DFT results

HfZrO4 (Pc), Mg on Hf's site next to Y on Hf's site, polar orthorhombic phase, Hf and Zr in alternate (001) planes, charge 0, spin 1/2, about C1 symmetry by DFT-HSE06 (remark: a lower, rearranged state exists) -> N↑ − N↓ summed over all Hf atoms -0.01 electrons, N↑ − N↓ summed over all Mg atoms 0.00 electrons, N↑ − N↓ summed over all O atoms 1.03 electrons, N↑ − N↓ summed over all Y atoms 0.00 electrons, N↑ − N↓ summed over all Zr atoms -0.03 electrons